compound	space group	method	hole self-trapping energy [eV]	depth of the self-trapped hole's level [eV]
zircon-type ScPO4	I41/amd	r²SCAN	0.40	1.37